At the hybrid DFT (HSE06) level, a MgSr2S3(10-10) slab (P-3m1, No. 164) (3.5 Å thick film) shows an avg. NN distance rNN of 2.660 angstrom, a film thickness t from the outermost nuclear positions of 2.821 angstrom and a smallest interatomic separation of 2.610 angstrom.

According to hybrid DFT (HSE06), a BeRbCl3(0 1 0) slab (Cmc2_1, No. 36) (20.6 Å thick film) has an avg. NN distance rNN of 2.278 angstrom, a film thickness t from the outermost nuclear positions of 18.29 angstrom and a smallest interatomic separation of 1.965 angstrom.

At the r²SCAN+rVV10 level, a two-dimensional structure of SnWS4 (Cm, No. 8) (layer count 1) shows an avg. NN distance rNN of 2.445 angstrom, a vertical height h between the lowest and highest atoms of 3.111 angstrom, a unit-cell parameter a of 3.353 angstrom and a b-axis length of 6.247 angstrom.

At the DFT (PBEsol) level, a slab model of the (010) surface of MnAg3F7 (approximately 11 Å thick, indexed in the ordered unit cell, with Cu on the outermost Ag sites) shows an avg. NN distance rNN of 1.943 angstrom, a vertical height h between the lowest and highest atoms of 9.477 angstrom and a nearest-neighbor distance between a substituted site and the rest of the film of 1.915 angstrom.

According to DFT (r2SCAN), a Ni3CoFe(0 0 1) slab (Cmcm, No. 63) (5.2 Å thick film) has an avg. NN distance rNN of 2.419 angstrom, a film thickness t from the outermost nuclear positions of 3.475 angstrom and a smallest interatomic separation of 2.393 angstrom.

At the DFT (r2SCAN) level, a GaAu2Y3Mg3(10-10) slab (P-62m, No. 189) (6.6 Å thick film) shows an avg. NN distance rNN of 2.842 angstrom, a film thickness t from the outermost nuclear positions of 5.011 angstrom and a smallest interatomic separation of 2.736 angstrom.

At the r²SCAN+D3(BJ) level, a two-dimensional structure of γ′-gallium(II) selenide (3-layer) shows an avg. NN distance rNN of 2.441 angstrom, a vertical height h between the lowest and highest atoms of 20.76 angstrom and an avg. interlayer spacing of 8.013 angstrom.

According to DFT (r2SCAN), the (110) surface of B2 ScPt (Pm-3m) (11.5 Å film) has an avg. NN distance rNN of 2.772 angstrom, a film thickness t from the outermost nuclear positions of 9.304 angstrom and a smallest interatomic separation of 2.672 angstrom.

According to DFT (PBEsol), a slab model of the (100) surface of In2ZnPd2 (approximately 10 Å thick, indexed in the ordered unit cell, with Tl on the outermost In sites) has an avg. NN distance rNN of 2.639 angstrom, a vertical height h between the lowest and highest atoms of 9.700 angstrom and a nearest-neighbor distance between a substituted site and the rest of the film of 3.017 angstrom.

According to hybrid DFT (HSE06), a GaBiO3(0 0 1) slab (P2_1/c, No. 14) (3.8 Å thick film) has an avg. NN distance rNN of 1.936 angstrom, a film thickness t from the outermost nuclear positions of 2.571 angstrom and a smallest interatomic separation of 1.886 angstrom.

At the DFT (r2SCAN) level, an ordered NbW0.2Mo0.8(1 0 1) slab (P4/mmm, No. 123) (9.4 Å thick film) shows an avg. NN distance rNN of 2.663 angstrom and a film thickness t from the outermost nuclear positions of 8.539 angstrom.

According to DFT (r2SCAN), a SrAs(1 0 0) slab (Immm, No. 71) (13.7 Å thick film) has an avg. NN distance rNN of 2.787 angstrom, a film thickness t from the outermost nuclear positions of 11.39 angstrom and a smallest interatomic separation of 2.454 angstrom.

According to DFT (r2SCAN), the (010) surface of Hg3S2Se (Cc) (6.3 Å film) has an avg. NN distance rNN of 2.526 angstrom, a film thickness t from the outermost nuclear positions of 4.745 angstrom and a smallest interatomic separation of 2.488 angstrom.

At the DFT (r2SCAN) level, a HfBeSi(11-20) slab (P6_3/mmc, No. 194) (3.7 Å thick film) shows an avg. NN distance rNN of 2.375 angstrom, a film thickness t from the outermost nuclear positions of 2.102 angstrom and a smallest interatomic separation of 2.253 angstrom.

According to DFT (PBEsol), a CrBaS3(10-10) slab (P6_3/mmc, No. 194) (22.8 Å thick film) has an avg. NN distance rNN of 2.501 angstrom, a film thickness t from the outermost nuclear positions of 20.88 angstrom and a smallest interatomic separation of 2.308 angstrom.

At the DFT (r2SCAN) level, the (10-10) surface of La3NiIn3Ge2 (P-62m) (12.9 Å film) shows an avg. NN distance rNN of 2.889 angstrom, a film thickness t from the outermost nuclear positions of 11.55 angstrom and a smallest interatomic separation of 2.779 angstrom.

At the DFT (r2SCAN) level, the (110) surface of Ba4CaZn (P4/mmm) (8.7 Å film) shows an avg. NN distance rNN of 3.766 angstrom, a film thickness t from the outermost nuclear positions of 6.442 angstrom and a smallest interatomic separation of 3.352 angstrom.

According to r²SCAN+rVV10, a two-dimensional structure of Mn2CdBr6 (C2/m, No. 12) (layer count 1) has an avg. NN distance rNN of 2.700 angstrom, a vertical height h between the lowest and highest atoms of 3.136 angstrom, a unit-cell parameter a of 3.888 angstrom and a b-axis length of 20.24 angstrom.

According to DFT (r2SCAN), a MoNb10(0 0 1) slab (C2/m, No. 12) (6.2 Å thick film) has an avg. NN distance rNN of 2.672 angstrom, a film thickness t from the outermost nuclear positions of 4.995 angstrom and a smallest interatomic separation of 2.510 angstrom.

At the DFT (r2SCAN) level, a Ni2Co2Fe(11-20) slab (R3m, No. 160) (3.7 Å thick film) shows an avg. NN distance rNN of 2.330 angstrom, a film thickness t from the outermost nuclear positions of 2.397 angstrom and a smallest interatomic separation of 2.221 angstrom.

According to HSE06+D3, a two-dimensional structure of ZrHf2Se4Te2 (Cm, No. 8) (layer count 1) has an avg. NN distance rNN of 2.707 angstrom, a vertical height h between the lowest and highest atoms of 3.376 angstrom, a unit-cell parameter a of 3.841 angstrom and a b-axis length of 19.85 angstrom.

At the DFT (PBEsol) level, the (010) surface of CaLaO4 (Cm) (8.0 Å film) shows an avg. NN distance rNN of 1.943 angstrom, a film thickness t from the outermost nuclear positions of 6.044 angstrom and a smallest interatomic separation of 1.350 angstrom.

At the DFT (r2SCAN) level, an In4PdSr(1 0 0) slab (P2_1/m, No. 11) (4.4 Å thick film) shows an avg. NN distance rNN of 2.808 angstrom, a film thickness t from the outermost nuclear positions of 3.027 angstrom and a smallest interatomic separation of 2.693 angstrom.

According to DFT (PBEsol), an Ir4Fe3Cr(1 0 0) slab (I4/mmm, No. 139) (9.3 Å thick film) (remark: doubtful) has an avg. NN distance rNN of 2.541 angstrom, a film thickness t from the outermost nuclear positions of 7.428 angstrom and a smallest interatomic separation of 2.508 angstrom.

According to DFT (PBEsol), a barium metavanadate(0 1 0) slab (C2/m, No. 12) (5.6 Å thick film) has an avg. NN distance rNN of 1.780 angstrom, a film thickness t from the outermost nuclear positions of 5.424 angstrom and a smallest interatomic separation of 1.629 angstrom.

According to hybrid DFT (HSE06), a TaZrAlO6(1 0 0) slab (P4_2nm, No. 102) (9.3 Å thick film) has an avg. NN distance rNN of 1.888 angstrom, a film thickness t from the outermost nuclear positions of 9.139 angstrom and a smallest interatomic separation of 1.794 angstrom.

According to DFT (r2SCAN), the (11-20) surface of Ta3TiC2Sn2 (P3m1) (8.0 Å film) has an avg. NN distance rNN of 2.304 angstrom, a film thickness t from the outermost nuclear positions of 6.976 angstrom and a smallest interatomic separation of 2.068 angstrom.

At the hybrid DFT (HSE06) level, a GaAgSTe(0 1 0) slab (Cc, No. 9) (8.4 Å thick film) shows an avg. NN distance rNN of 2.443 angstrom, a film thickness t from the outermost nuclear positions of 7.664 angstrom and a smallest interatomic separation of 2.280 angstrom.

According to DFT (r2SCAN), the (11-20) surface of GaSb (R-3m) (8.7 Å film) has an avg. NN distance rNN of 2.545 angstrom, a film thickness t from the outermost nuclear positions of 7.120 angstrom and a smallest interatomic separation of 2.462 angstrom.

At the DFT (r2SCAN) level, a SnNiY(10-10) slab (P-62m, No. 189) (6.2 Å thick film) shows an avg. NN distance rNN of 2.696 angstrom, a film thickness t from the outermost nuclear positions of 4.889 angstrom and a smallest interatomic separation of 2.590 angstrom.

At the DFT (r2SCAN) level, a NiNbSi(1 0 0) slab (Pnma, No. 62) (9.3 Å thick film) shows an avg. NN distance rNN of 2.376 angstrom, a film thickness t from the outermost nuclear positions of 8.529 angstrom and a smallest interatomic separation of 2.254 angstrom.

According to DFT (r2SCAN), a CsCl-type PdCa(1 1 0) slab (9.8 Å thick film) has an avg. NN distance rNN of 2.917 angstrom, a film thickness t from the outermost nuclear positions of 7.687 angstrom and a smallest interatomic separation of 2.875 angstrom.